When MoO$_{2}$Br$_{2}$ adsorbed on I-precovered (5.9 nm⁻²) Si-terminated Mo$_{3}$Si(110) (1.35 nm² cell) is calculated with rev-vdW-DF2 (remark: the layer rearranges into a higher form than its reference, and a lower one may exist), the shortest bond from adsorbate Mo to surface Si is 2.45 Å, the shortest bond from adsorbate Mo to surface Mo is 2.72 Å, the shortest bond from adsorbate Br to surface Mo is 2.70 Å, the shortest bond from adsorbate O to surface Si is 1.67 Å, the shortest bond from adsorbate O to surface Mo is 2.11 Å and the longest Mo-Br bond length within the adsorbate is 2.79 Å.